First-principles data

cubic Ta$_{2}$WCu in Fm-3m was studied in AM05, where its minimum optical phonon frequency ω$_{min}$ at the Γ point (imaginary modes negative) equals 135.1 cm⁻¹.
monoclinic ordered Cs$_{1.5}$Rb$_{0.5}$CuP in Pm (-2.4% isotropic strain within the (100) plane) was studied in DFT-PBEsol, where its minimum optical phonon frequency ω$_{min}$ at the Γ point (imaginary modes negative) equals 41.67 cm⁻¹.
Within DFT-PBEsol, Sn2Ge3Se6 in C2 is found to have a minimum optical phonon frequency ω$_{min}$ at the Γ point (imaginary modes negative) of 40.73 cm⁻¹.
Within MACE-MPA-0 (machine-learned potential), orthorhombic HfTiNiSi$_{3}$ in Amm2 is found to have a minimum optical phonon frequency ω$_{min}$ at the Γ point (imaginary modes negative) of 101.8 cm⁻¹.
Within DFT-r2SCAN, cubic AlN in F-43m (sheared by +1.2% between the [001] and [110] axes) is found to have a minimum optical phonon frequency ω$_{min}$ at the Γ point (imaginary modes negative) of 659.1 cm⁻¹.
rhombohedral CdHfO$_{3}$ in R-3 (+0.8% isotropic strain within the (10-10) plane) was studied in PET-OMAD-S (machine-learned potential), where its minimum optical phonon frequency ω$_{min}$ at the Γ point (imaginary modes negative) equals 96.95 cm⁻¹.
Rb4HCl2Br in P2/m (+0.5% uniaxial strain along [100]) was studied in DFT-HSE06, where its minimum optical phonon frequency ω$_{min}$ at the Γ point (imaginary modes negative) equals 35.95 cm⁻¹.
Within AM05, Rb2ZnF4 in I4/mmm (on the lattice of Rb2CdF4) is found to have a minimum optical phonon frequency ω$_{min}$ at the Γ point (imaginary modes negative) of -47.55 cm⁻¹.